Computed values

crystal	space group	system	theory	remark	result
amorphous mixed oxide of indium, gallium and zinc in the atomic proportions 1:3:2	-	Zn atom (with a share of the trapped electrons; neighbours O at 2.03, 2.10 and 2.16 Å; nearest metal Ga at 2.45 Å; 1.16 Å from the defect) at an O vacancy (charge 0; the missing O was bonded to 1 Ga and 3 Zn; nearest metals Zn at 1.2 Å, Ga at 1.4 Å, Zn at 3.0 Å, Zn at 3.2 Å and Ga at 3.2 Å)	r2SCAN	a learned potential made the glass; includes a lasting rearrangement of the glass	gain of s electrons in the atom's sphere (relative to the same atom without the defect) 0.14
wurtzite GaN	-	Ga-site Mg adjacent to Ga-site Ca (Mg(Ga)–Ca(Ga)), charge state -1, total spin 1/2, point group approx. Cs	PBEsol on HSE06 geometries	-	net spin on all the Ca atoms 0.04 electrons; net spin on all the Ga atoms 0.00 electrons; net spin on all the Mg atoms 0.00 electrons; net spin on all the N atoms 0.96 electrons
beta-Ga2O3	C2/m, monoclinic	H interstitial adjacent to a Ga vacancy (H(i)–V(Ga)), Ga site type: 4 × O at mean 1.84 Å, spin polarization 2 μB at q = +2 and 1 μB at q = +1	HISS	the same atoms are lower as another defect; the host also self-traps holes; such values missed their lab check	vertical photoionization energy (hole release from charge +2) 4.50 eV
ordered Hf0.5Zr0.5O2	Pc, monoclinic	Hf-site W (W(Hf)), polar orthorhombic phase, Hf and Zr in alternate (001) planes, charge +1, spin 1/2, about C1 symmetry, nucleus: Zr with 7 O at 2.02 to 2.27 Å, 3.42 Å from the atom with the most spin	r2SCAN on HSE06 geometries	hardly checked against measurements for such a metal; the isotropic part is numerically unsure by about 3 MHz; the isotropic part lacks core polarization; in a test radical the isotropic part was over 25% off the all-electron value	isotropic ⁹¹Zr hyperfine coupling a -5.55 MHz
*CH3CH(CH3)NH → *CH3CH(CH3)N + *H on Ni2Al3(10-11) (Al-terminated)	-	-	rev-vdW-DF2	this method missed its lab check	activation barrier from the adsorbed reactant 1.54 eV
crystalline AlAs (F-43m) containing 6.25 S_As impurities per hundred As sites (1.4×10²¹ cm⁻³)	-	periodic dopants in the neutral charge state, lattice vectors of the r2SCAN-relaxed undoped host, spin-orbit effects omitted	r2SCAN	not checked against measurements	Fermi level above the conduction band edge 0.483 eV
amorphous mixed oxide of indium, gallium and zinc in the atomic proportions 3:1:1	-	Ga atom (bonded to 4 O; 3.91 Å from the defect) at an O vacancy holding two H (charge 0; as two H on metals; the missing O was bonded to 3 In and 1 Zn; nearest metals In at 2.1 Å, In at 2.1 Å, Zn at 2.3 Å, In at 2.5 Å and Zn at 2.9 Å)	r2SCAN	not checked against measurements; a learned potential made the glass; with the core hole its sign may differ	initial-state Ga 1s binding-energy shift (relative to its element's mean in the defect-free film) -0.32 eV; initial-state Ga 1s binding-energy shift (relative to the same atom without the defect) -0.05 eV
one Ta atom filling a monovacancy 2.3 Å beneath the Ru(10-11) surface	-	-	rev-vdW-DF2	this method missed its lab check on pure metals	substitution energy (Ta taken from solid Ta, Ru returned to solid Ru) -1.02 eV; segregation energy (from the like site 4.4 Å deep, negative if this site is favored) -0.27 eV